Calculated properties

[DFT-r2SCAN] AgZnGa6 in C2/m: perceptual lightness L* = 92, CIELAB a* = -1, color parameter b* = 0.00, CIE 1976 a,b chroma = 1